Computed values

crystal & symmetry & functional & volume [Å³/atom] \\
\hline
K2CdSnBr6 & R3 & r2SCAN & 34.5 \\